First-principles data

According to LAK on r2SCAN geometries, an O atom (bonded to 1 In, 1 Ga and 1 Zn at 1.87 to 2.12 Å) in low-density amorphous InGaZnO4 (5.24 g/cm³) (defect-free, quenched sample 1) (remark: such values missed their lab check; a learned potential made the glass) has an oxygen-17 quadrupolar coupling C_Q of 4.28 MHz.